GaN, Pt_Ga, charge +2, spin 1/2, about Cs symmetry, nucleus: N with 1 Pt at 1.96 Å and 3 Ga at 2.01 to 2.03 Å, 1.96 Å from the atom with the most spin; DD-PBE0 on HSE06 geometries; isotropic ¹⁴N hfcc 1.82 MHz; dipolar hyperfine coupling T of ¹⁴N (A∥ = A_iso + 2T) 3.63 MHz; ¹⁴N NQCC 4.37 MHz; Voronoi spin population of the atom 0.063 electrons
antiparallel bilayer of Bi2Te3 sliding from AbCaB CbAcB to AbCaB AcBaC stacking, sites lettered from the bottom, anions in capitals; LDA (remark: not checked against measurements; the LDA lacks long-range dispersion); energy per unit area required to separate the layers 17.48 meV/Å^2
the first transition state in the aqueous cleavage of the Si-Si bond of Si(OH)F-Si on an edge of a ten-atom cage cut from silicon and capped with H, as on a (100) face (a cluster model of silicon) by water (helped by H3PO4), 3 further explicit waters, etchant at 1 mol/L, associative path; at this point: Si-O forms and H transfer; B3LYP-D4/C-PCM; distance between the central Si and the leaving Si 2.357 Å; magnitude of the imaginary wavenumber 576 1/cm; bond-forming Si–O distance 1.968 Å; ∠(forming bond, bond to LG) 93 °
thermal ALD of MoSi2 on Mo/Si-terminated tetragonal MoSi2(110) from MoF6, then SiH2I2, doses: 10 Pa for 2 s then 100 Pa for 10 s, with 5 s purges; a mean-field microkinetic model on optB88-vdW//rev-vdW-DF2 (worse than guessing on published processes) (remark: this model missed its lab check; some by-products' volatility is assumed; saturation is unsure, as dense layers rebuild the surface; the window has gaps; a dose's limit may be the assumed depth at some temperatures; near this end, the outcome rests on a by-product's vapour pressure, which is very unsure); onset temperature of the ALD window in a scan from 50 to 400 °C 75 °C
α-quartz GeO2, N_O-Y_Ge complex, charge 0, spin 1, about C1 symmetry, nucleus: Ge with 3 O at 1.74 Å and 1 N at 1.87 Å, 1.87 Å from the atom with the most spin; PBEsol on HSE06 geometries; CQ(⁷³Ge) -13.4 MHz; Voronoi spin population of the atom 0.007 electrons
beta-Ga2O3 [C2/m], Ge on Ga's site next to N on O's site, in its lowest form at each charge; r2SCAN (remark: the pair may not be bound; not checked against measurements); lowest of the three principal elastic dipole components, charge +2, Fermi level pinned to the VBM (positive = lattice dilation) -7.2 eV; middle eigenvalue of the elastic dipole tensor, charge state +2, EF at the valence band maximum (positive for lattice expansion) 3.6 eV; largest elastic dipole eigenvalue at charge +2, Fermi energy at the valence-band maximum (positive if the lattice expands) 6.5 eV
initially bare Rh(111), after adsorbing 8.0 N per nm², 0.75 nm² cell; r2SCAN+rVV10 (remark: r2SCAN+rVV10's magnetism here may be an artefact); number of broken back bonds per cell 0
antiferrodistortive TiSrO3, Mg_Ti-V_O complex, charge +1, spin 1/2, on the O site with 4 Sr and 2 Ti at a mean 2.49 Å, about C1 symmetry, nucleus: Sr with 11 O at 2.60 to 2.84 Å, 2.6 Å from the atom with the most spin; PBEsol on HSE06 geometries (remark: this charge is never the stable one; some of the distortion may be the host's own; the isotropic part lacks core polarization); isotropic ⁸⁷Sr hyperfine coupling constant 3.45 MHz; axial part (A∥ − A_iso)/2 of the ⁸⁷Sr hyperfine interaction -0.23 MHz
Si, B_Si-S_Si complex, net spin 0 μB at charge +1 and 1 μB at charge 0; HSE06 (remark: such values missed their lab check); lattice relaxation energy in charge state +1, starting from the relaxed structure of charge state 0 0.05 eV; Huang–Rhys factor on the q = +1 potential energy surface, starting from the q = 0 structure 1.5; effective phonon energy at charge +1, +1/0 configuration coordinate 30 meV; lattice relaxation energy in charge state 0, starting from the relaxed structure of charge state +1 0.04 eV; Huang–Rhys factor on the q = 0 potential energy surface, starting from the q = +1 structure 1.4; effective phonon energy at charge 0, +1/0 configuration coordinate 29 meV
Ti-doped polar orthorhombic Hf0.5Zr0.5O2 (Pca2₁) with Ti on 12.5% of cation sites, (001) film at -2% biaxial strain, one quasi-random Hf14Zr14Ti4O64 cell, uniform polarization reversal with oxygen crossing the cation planes, through Pbcm; r2SCAN+rVV10; saddle-point volume per cation site 31.78 Å^3; calculated bandgap energy (at the transition state) 3.44 eV
α-cristobalite SiO2(101) at a hydroxyl coverage of 4.9 nm⁻² (one OH per silanol Si), reaction O-H* + O-Sn(NMe2)3* → (O)2Sn(NMe2)2* + HNMe2 (later ligand exchange; following O-H* + Sn(NMe2)4 → O-Sn(NMe2)3* + HNMe2; the grafted Sn is bonded to one O of the surface), 1.63 nm² cell; rev-vdW-DF2//r2SCAN+rVV10 (remark: r2SCAN+rVV10 missed its lab check on barriers; a higher saddle may lie on the way; the saddle covers only a later part of the step; the saddle covers only part of the step); reverse barrier from the adsorbed products 0.26 eV
hexagonal Co [P63/mmc], substrate-free layer, 0.79 nm thick, parallel to the (0001) plane, 4 atomic layers, with 9.6 N atoms/nm² adsorbed in an ordered layer on the top face; PBEsol; optimized spacing between layers 1 and 2, counted from the top surface 1.996 Å; optimized spacing between layers 2 and 3, counted from the top surface 2.005 Å; optimized spacing between layers 3 and 4, counted from the top surface 1.929 Å
α-Al2O3 [R-3c], F_i, charge +1; r2SCAN; distance between F and its nearest Al neighbour 1.80 Å; k_stretch(F–Al) for the nearest Al 7.4 eV/Å²; d(F–Al) for the 2nd closest Al atom 1.90 Å; radial F–Al force constant kr (2nd closest neighbouring Al atom) 2.9 eV/Å²; distance between F and its nearest O neighbour 2.09 Å; k_stretch(F–O) for the nearest O 7.1 eV/Å²
monoclinic ZrO2, Hf_Zr-Mg_Zr complex, charge -1, spin 1/2, about C1 symmetry, nucleus: Zr with 7 O at 2.05 to 2.26 Å, 4.73 Å from the atom with the most spin; DD-PBE0 on HSE06 geometries (remark: this charge is never the stable one; the isotropic part is numerically unsure by about 3 MHz; the isotropic part lacks core polarization); a_iso(⁹¹Zr) -1.15 MHz
cleavage of Si-O in Si(OH)3-OCH3 (cluster model for deposited SiO2) by H3PO4, in water, 3 further explicit waters, etchant at 1 mol/L, associative path; ωB97M-V/C-PCM//B3LYP-D4 (remark: this method missed its lab check); Gibbs free energy of the reactant complex relative to the separated reactants at 25 °C 4.3 kJ/mol; Gibbs free energy at 25 °C of adduct intermediate Int1 referenced to the infinitely separated reactants 41.6 kJ/mol; ΔG‡(TS2, H transfer) measured from the separated reactants at 25 °C 63.4 kJ/mol; relative Gibbs energy of the adduct INT2 (25 °C, separated reactants as zero) 46.0 kJ/mol; ΔG of the product complex vs. separated reactants (25 °C) 9.5 kJ/mol
AlN, Fe_Al, charge +1, spin 2, about C3v symmetry, nucleus: Al with 4 N at 1.88 to 1.94 Å, 3.06 Å from the atom with the most spin, mean of 3 alike; PBEsol on HSE06 geometries; quadrupole coupling constant CQ(²⁷Al) 6.13 MHz; Voronoi spin population of the atom 0.008 electrons
hydrogen-covered germanium (001) 2×1 surface, reaction SnH4(g) + H* → SnH3* + H2(g) (exchange with a surface group; the two bonds swap partners) at a surface Ge atom, 2.56 nm² cell; HSE06-D3(BJ)//r2SCAN+rVV10 with a CCSD(T) cluster correction (remark: not checked against measurements); adsorption energy before reaction (negative if bound) -0.35 eV; ΔE_rxn from the separated reactants to the separated products -0.76 eV; pre-desorption reaction energy, from separated reactants to adsorbed products -0.78 eV; desorption energy E_des (gaseous product) 0.02 eV
amorphous In-Ga-Zn oxide (In:Ga:Zn = 2:1:3), In atom (bonded to 6 O; 2.61 Å from the defect) at interstitial H (charge +1; as a hydroxyl; nearest metals Zn at 2.4 Å, Zn at 2.4 Å, In at 2.5 Å, In at 2.6 Å and In at 2.7 Å); r2SCAN (remark: such values missed their lab check, which had only other elements; a learned potential made the glass; the sign means little, as η is near 1); ¹¹⁵In NQCC (C_Q) -135 MHz; asymmetry ηQ of the quadrupole coupling tensor 0.93
ordered Hf0.5Zr0.5O2 [Pc], C_O-Si_Hf complex, polar orthorhombic phase, Hf and Zr in alternate (001) planes, charge +2, at a 4-fold site of O, C1 symmetry, local vibrational mode: the 2nd highest of 3, mainly a stretch of O-Si; HSE06 at r2SCAN's lattice (remark: its lab check passed, but had no case like this; may lie within the host's longitudinal optical band); vibrational frequency in the harmonic approximation 845 1/cm
the reaction Al(CH3)2Cl2* → Al(CH3)2Cl* + Cl* on Al-terminated D023-ZrAl3(110); harmonic transition-state theory on optB88-vdW//rev-vdW-DF2 (remark: the same calculation in rev-vdW-DF2 missed its lab check on barriers); log10 kf(200 °C) in s⁻¹ 7.3; log10 kf(300 °C) in s⁻¹ 8.2; log10 kf(400 °C) in s⁻¹ 8.8; log10 of the reverse rate coefficient in s⁻¹ per surface site at 300 °C, for unit coverages of the reacting species 6.8
amorphous phase of Nb2O5, one H2O molecule, at one cell's bottleneck, in a ring of 8 Nb and 8 O atoms, centred 2.13 Å from the nearest atom of the undisturbed glass, closest contact H to O 1.68 Å; r2SCAN on r2SCAN+rVV10 geometries (remark: not checked against measurements; a learned potential made the glass; for the intact gas, which may also react with the glass; the energy may include a settling of the glass; a lower path may be missing); ETS − E_gas for permeation (TS: highest point of the easiest path through the glass, gas: free-gas reference state) 0.30 eV; diffusion activation energy ED (maximum along the most favourable pathway through the glass, measured from the most stable site) 1.55 eV
gaseous TaCl3(OtBu), name: (tert-butoxo)trichlorotantalum; G0W0@ωB97X-D3(BJ)//ωB97X-D3(BJ) (remark: not checked against measurements); binding energy of occupied level 1, counted from the highest, with levels of like energy grouped 7.0 eV; binding energy of occupied level 2, counted from the highest, with levels of like energy grouped 11.2 eV; binding energy of occupied level 3, counted from the highest, with levels of like energy grouped 11.4 eV; binding energy of occupied level 4, counted from the highest, with levels of like energy grouped 11.5 eV; binding energy of occupied level 5, counted from the highest, with levels of like energy grouped 11.8 eV; binding energy of occupied level 6, counted from the highest, with levels of like energy grouped 12.1 eV
CH3C(CH)O adspecies on the Al termination of NiAl(100); RPBE//rev-vdW-DF2 (remark: the same calculation in rev-vdW-DF2 missed its lab check); ΔE_form with CH4, H2O and H2 gases as the energy reference 2.01 eV
Ce-doped polar orthorhombic HfO2 (Pca2₁) with Ce on 12.5% of cation sites, (111) film at +2% biaxial strain, one quasi-random Hf28Ce4O64 cell, lowest unconstrained path found for polarization reversal in 32 formula units; HSE06 on r2SCAN+rVV10 geometries (remark: not checked against measurements); activation barrier for ferroelectric switching 38.8 meV per formula unit
orthorhombic RhSi [Pnma], vacancy-mediated migration of cobalt, on Rh's site, paired with a vacancy of Rh, axes b < a < c; PBEsol on r2SCAN geometries (remark: not checked against measurements; an upper bound; activation energies built on it missed their lab check); energy barrier for migration parallel to [010] 3.05 eV; upper estimate of the hopping barrier for two-dimensional migration within the (001) plane 3.05 eV; upper-bound activation energy for migration in three dimensions 3.29 eV; energy of the highest solute–vacancy exchange transition state above the lowest-energy solute–vacancy pair 3.24 eV
hydrolysis of Si(C2H5)(CH3)2-OSiH3 at the Si-O bond by H2O in water (cluster model of a silylated oxide or low-k film), 3 further explicit waters, in pure water, direct path with no adduct; LC-ωPBE-D3(BJ)/SMD//B3LYP-D4 (remark: this method missed its lab check; the change with temperature is unreliable); log10 of the Eyring rate constant per bond (s⁻¹) in pure water at 80 °C -8.6; log10 of the Eyring rate constant per bond (s⁻¹) in pure water at 160 °C -6.0
indium vacancy near the interface between Al2O3 and As-terminated In0.5Ga0.5As(001), 5.4 Å into the In0.5Ga0.5As from interface 2, the lower As-terminated (001) face of In0.5Ga0.5As against Al2O3, at a site bonded to 4 As; r2SCAN (remark: one site in one model; the same calculation in HSE06 missed its lab check); Hubbard U of the defect level, U_eff, with q = -1 as the middle charge state 0.84 eV; Hubbard U of the defect level, U_eff, with q = -2 as the middle charge state -0.24 eV
Br-modified Mo(110) (4.8 Br nm⁻² added to the bare surface), recoil ejection of MoBr from the surface, kick along the outward normal to the group MoBr as a whole with ligands that it shared with its neighbours, which has 10 Mo-Mo and 2 Br-Mo bonds to the surface and whose Mo lies 2.13 Å below the highest atom, 0.84 nm² cell at 0 K, one trajectory after a recoil of 9.63 eV; r2SCAN molecular dynamics; MoBr restoring force (t = 171.67 fs) 1.55 eV/Å; MoBr restoring force (t = 231.67 fs) 0.90 eV/Å; MoBr restoring force (t = 327.67 fs) 0.24 eV/Å
SiHI2* → SiI2* + H* on Ru/Si-terminated CsCl-type RuSi(110) with 14.4 F/nm² preadsorbed, 0.97 nm² cell; rev-vdW-DF2 (remark: this method missed its lab check on clean surfaces' barriers; the layer has a lower arrangement that the search missed; the surface itself rearranges; the layer rearranges into a lower form than its reference; the search may have missed a lower arrangement of the layer; may include a further rebuilding of the surface; the layer is metastable; only an estimate, as no saddle converged); ETS(covered) − ETS(clean), both relative to the gas phase 1.95 eV
HCOOH* → COOH* + H* on acac-precovered Ru(0001) (2.5 acac/nm²), 1.59 nm² cell, acac: acetylacetonate; harmonic transition-state theory on RPBE//rev-vdW-DF2 (remark: any barrier to entering the layer is left out; the saddle is mainly another motion than the bond's breaking); log10 γ (reaction probability per gas-phase collision with the surface, no blocking by the layer, 300 °C) -9.6
breaking of the Si-N bond by HF2⁻(aq) in SiN_x modeled as the cluster SiF3-NHSiH3, 2 further explicit waters, etchant at 1 mol/L, associative path; LC-ωPBE-D3(BJ)/SMD//B3LYP-D4 (remark: this method missed its lab check; in ωB97M-V/SMD it lies below a neighboring minimum, so is no barrier from that side); ΔG‡(TS2, H transfer) measured from the separated reactants at 25 °C -7.8 kJ/mol; ΔG‡ of TS3 for Si–O formation with H transfer at 25 °C, measured from the separated reactants -2.2 kJ/mol
β-Si3N4 [P63/m], B_Si-Hf_Si complex, in its lowest form at each charge; HSE06 (remark: the supercell may bias an open shell's anisotropy; not checked against measurements); Fermi level above EV at which the stable charge state changes between 0 and -1, for a hydrostatic volume change of -1.5% 0.912 eV; Fermi level above EV at which the stable charge state changes between 0 and -1, for a hydrostatic volume change of +1.5% 0.886 eV; (0/-1) charge transition level above the VBM at -2% biaxial strain in the (001) plane 0.786 eV; defect level E(0/-1) − Ev in the most stable orientation, uniaxially stressed along [100] to -1% strain 0.890 eV; defect level E(0/-1) − Ev in the most stable orientation, uniaxially stressed along [100] to +1% strain 0.924 eV